{"compound": "amorphous mixed oxide of indium, gallium and zinc in the atomic proportions 1:4:1", "system": "O atom (bonded to 2 Ga at 1.76 to 1.81 Å), defect-free, quenched sample 7", "method": "DFT (r2SCAN)", "remark": "such values missed their lab check; a learned potential made the glass", "nuclear quadrupole coupling constant C_Q of ¹⁷O [MHz]": 4.56, "asymmetry ηQ of the quadrupole coupling tensor": 0.81}
{"compound": "SiO2/Si0.5Ge0.5(001) strained to Si", "system": "O atom (bonded to 2 Si at 1.61 to 1.67 Å with an angle of 131°; 3.1 Å from the defect's centre; 1.5 Å into the amorphous SiO2 from the interface) at a Si dangling bond (backed by two Si and one Ge, a centre of the Pb family) (charge -1; 0.7 Å into the Si0.5Ge0.5 from the interface) in a stack", "method": "PBEsol ΔSCF on HSE06 geometries", "remark": "atoms' shifts narrowly missed their lab check; one small model of the interface; the alloy is an ordered stand-in", "O 1s BE shift (reference: mean peak position inside the amorphous SiO2, defect absent) [eV]": -1.41, "O 1s core-level shift in the initial-state approximation, relative to the average for atoms inside the amorphous SiO2 in the absence of the defect [eV]": -0.52, "total minus initial-state O 1s BE shift, both measured from the mean line inside the amorphous SiO2 with the defect absent [eV]": -0.89}
{"compound": "hafnium zirconate", "space_group": "Pc, monoclinic", "system": "H–W complex (H_i–W_Hf), polar orthorhombic phase, Hf and Zr in alternate (001) planes, charge -2, spin 1/2, about C1 symmetry, nucleus: Zr with 7 O at 2.03 to 2.35 Å, 3.76 Å from the atom with the most spin", "method": "r2SCAN on HSE06 geometries", "remark": "hardly checked against measurements for such a metal; the isotropic part lacks core polarization; in a test radical the isotropic part was over 25% off the all-electron value", "⁹¹Zr anisotropic hyperfine coupling constant b (A∥ = a + 2b) [MHz]": -0.66}
{"compound": "AlAs (F-43m) with 6.25% of the As atoms replaced by Ge (1.4×10²¹ cm⁻³)", "system": "periodic array of neutral dopants, at the undoped r2SCAN lattice, no spin-orbit coupling", "method": "HSE06 on r2SCAN geometries", "remark": "not checked against measurements", "depth of the Fermi level below the VBM [eV]": 0.186, "depth of the Fermi level below the CBM [eV]": 2.040}
{"compound": "adsorbed H2O on Mo(321) with preadsorbed N(CH3)2 at 3.6 per nm²", "system": "1.11 nm² cell", "method": "optB88-vdW//rev-vdW-DF2", "remark": "the same calculation in rev-vdW-DF2 missed its lab check on clean surfaces", "adsorbate binding energy (negative = attractive) [eV]": -0.54, "shift in adsorption energy vs. the clean surface (positive if weaker) [eV]": 0.31}
{"compound": "gas-phase ligand-exchange reaction RuOF4 + SiH2I2 → RuOF3I + SiH2FI", "method": "PBE0-D3(BJ)//ωB97X-D3(BJ)", "remark": "not checked against measurements", "enthalpy of reaction at 298 K [kJ mol⁻¹]": -125.6}
{"compound": "clean Ge(001) 2×1", "system": "reaction SbH3(g) → SbH2* + H* (dissociative adsorption; SbH2 goes to the Ge atom and H to the Sn atom) at neighbouring atoms of two dimers in one row (bare Ge and bare Sn), 2.56 nm² cell", "method": "RPBE//r2SCAN+rVV10", "remark": "not checked against measurements", "adsorption energy prior to reaction, negative for binding [eV]": -0.15, "energy of reaction, from isolated reactants to product [eV]": -0.53}
{"compound": "tetragonal InAlP2", "space_group": "P-4m2, tetragonal", "system": "In-site Ce, with the pure elements as reservoirs", "method": "r2SCAN with HSE06 band edges", "remark": "not checked against measurements", "ΔHf (EF = E_VBM + Eg/2) [eV]": -0.50, "stable charge state q at midgap EF [e]": 0.00}
{"compound": "SiO2(101) (α-cristobalite, 4.9 single silanols/nm²)", "system": "reaction O-InMe2* + N2O → O-InMe(OMe)* + N2 (oxidant's insertion; following O-H* + InMe3 → O-InMe2* + CH4; the grafted In is bonded to one O and one OH of the surface), 1.63 nm² cell", "method": "transition-state theory on r2SCAN+rVV10", "remark": "not checked against measurements", "log10 of the barrier-crossing rate in s⁻¹ per vacant site from the gas phase at 100 °C and 1 Torr": -20.2, "log10 of the barrier-crossing rate in s⁻¹ per vacant site from the gas phase at 200 °C and 1 Torr": -15.3, "log10 of the barrier-crossing rate in s⁻¹ per vacant site from the gas phase at 300 °C and 1 Torr": -12.0, "log10 of the barrier-crossing rate in s⁻¹ per vacant site from the gas phase at 400 °C and 1 Torr": -9.8, "log10(kf/s⁻¹) at 100 °C starting from the adsorbed pre-reaction complex": -14.6, "log10(kf/s⁻¹) at 200 °C starting from the adsorbed pre-reaction complex": -9.0}
{"compound": "monoclinic zirconium(IV) oxide", "system": "Ge–Cl complex (Ge_Zr–Cl_O), in its lowest form at each charge", "method": "DD-r2SCAN", "remark": "not checked against measurements", "relaxation volume for q = -1, EF at the VBM [Å3]": 9.2, "relaxation volume at charge -1, Fermi level at the bottom of the conduction band [Å3]": 8.9, "∂E^f/∂ε_biax, (001) plane, tensile ε > 0, q = -1, EF = VBM [meV/%]": -284, "dE^f/dε under [100] uniaxial tension, charge state -1, EF = EV [meV/%]": -36}
{"compound": "rhombohedral barium metatitanate", "system": "Ti-site Ca", "method": "hybrid DFT (HSE06)", "dNN(Ca–O) at q = 0 [Å]": 2.21, "calcium displacement from the lattice site in the 0 charge state [Å]": 0.16, "dNN(Ca–O) at q = -2 [Å]": 2.21, "calcium displacement from the lattice site in the -2 charge state [Å]": 0.14}
{"compound": "rhombohedral yttrium oxide fluoride", "system": "Y-site Pt", "method": "DFT (r2SCAN)", "dNN(Pt–O) at q = -1 [Å]": 1.98, "platinum displacement from the lattice site in the -1 charge state [Å]": 1.13, "dNN(Pt–O) at q = -3 [Å]": 2.02, "platinum displacement from the lattice site in the -3 charge state [Å]": 1.15}